Calculations on a neutral lead vacancy (VPb) in Pb2ZrTiO6 [P4mm, #99] (pure-element reservoirs, 30-atom supercell) with PBE yield a defect formation energy of 3.98 eV.
Calculations on the (110) surface of Ti2HfCN2 [I4/mmm, #139] (8.8 Å slab) with PBEsol yield a surface energy of 1.40 J/m2.
With PBE, we obtain for Al7InGa2As4Sb6 [Pm] (remark: doubtful: it includes the strain energy of another functional's geometry) an energy of mixing from In4GaAs2Sb3 and Al4GaAs2Sb3 in the Cm structure of 3.400 meV/atom.
Calculations on the (11-20) surface of CdHgSSe [R3m, #160] (6.4 Å slab) with HSEsol yield a calculated band gap of 1.96 eV.
With PET-OMat-S (machine-learned potential), we obtain for the (11-20) surface of In2GaPAs2 [P3m1, #156] (4.2 Å slab) a surface energy of 0.35 J/m2.
With PBEsol, we obtain for the (100) surface of CsCrCl3 [C2/m, #12] (12.4 Å slab) (remark: not the ground state) an electron affinity of 2.89 eV.
With PBE, we obtain for a neutral vanadium vacancy (Vac_V) in Ti3V2Si3 [P6_3/mcm, #193] (pure-element reservoirs, 32-atom supercell) (remark: doubtful: it includes the strain energy of another functional's geometry) a defect formation energy of 2.70 eV.
Calculations on the (010) surface of Na6ZnGe2 [C2/m, #12] (7.8 Å slab) with r2SCAN yield a mean distance to the nearest neighbour of 2.767 Å, a distance between the film's outermost nuclei of 6.015 Å and a shortest distance between two atoms of 2.355 Å.